Calculated properties

formula & system & functional & remark & quadrupole coupling C_Q of ⁷¹Ga [MHz] & field-gradient asymmetry η \\
\hline
low-density amorphous structure of InGaZnO4 at 4.75 grams per cubic centimetre & Ga atom (with a share of the trapped electrons; neighbours O at 1.85, 1.88 and 2.02 Å; nearest metal In at 2.88 Å; 1.4 Å from the defect) at an O vacancy (charge 0; the missing O was bonded to 2 In and 1 Ga; nearest metals Ga at 1.4 Å, In at 1.7 Å, In at 2.3 Å, Ga at 3.3 Å and Zn at 3.8 Å) & r2SCAN & such values missed their lab check; a learned potential made the glass & 25.3 & 0.34 \\